Computed values

Task: estimate the ωB97M-V//ωB97X-D3(BJ) result for gaseous WFCl3⁻ (anion of: trichlorofluorotungsten).
Answer: ground-state spin multiplicity 4

Task: estimate the ωB97M-V//ωB97X-D3(BJ) result for gaseous Os(OH)2⁻ (anion of: dihydroxoosmium).
Answer: ground-state spin multiplicity 4

Task: estimate the ωB97M-V//ωB97X-D3(BJ) result for gaseous BH(PH3)⁻ (anion of: hydrido(phosphine)boron).
Answer: ground-state spin multiplicity 2

Q: What does ωB97M-V//ωB97X-D3(BJ) give for gaseous Hf(OMe)⁺ (cation of: methoxohafnium)?
A: The ground-state spin multiplicity is 1.

Q: What does ωB97M-V//ωB97X-D3(BJ) give for gaseous Ta(NEtMe)3 (name: tris(ethylmethylamido)tantalum)?
A: The ground-state spin multiplicity is 1.

Q: What does ωB97M-V//ωB97X-D3(BJ) give for gaseous MoCl(NCMe) (name: (acetonitrile)chloromolybdenum) (remark: a ground state's spin is unsure)?
A: The ground-state spin multiplicity is 6.

Task: estimate the ωB97M-V//ωB97X-D3(BJ) result for gaseous W(PH3) (name: (phosphine)tungsten) (remark: a ground state's spin is unsure; the neutral has a lower form).
Answer: ground-state spin multiplicity 5

Task: estimate the ωB97M-V//ωB97X-D3(BJ) result for gaseous Ni(tmeda)(SiH3)Cl (tmeda: tetramethylethylenediamine).
Answer: ground-state spin multiplicity 1